DFT results

According to GGA-PBEsol, Ni on the Al site at the (112)[1$\bar{1}$0] symmetric tilt grain boundary of θ-CuAl$_2$ (1.21 solute atoms per nm²) (remark: not checked against measurements; may include another fault beside the boundary; a lower structure may exist) has a minimum E$_{seg}$ with respect to an equivalent bulk CuAl$_2$ site (negative if bound) of -1.00 eV.